Computed values

| crystal | space group | functional | lattice constant a [Å] | lattice constant c [Å] | density [g/cm³] | mean distance to the nearest neighbour [Å] | shortest distance from S to its first shell of neighbours [Å] | longest distance from S to its first shell of neighbours [Å] |
|---|---|---|---|---|---|---|---|---|
| HgCd2S2Se | P3m1, No. 156 | PBEsol | 4.196 | 10.29 | 6.016 | 2.552 | 2.534 | 2.546 |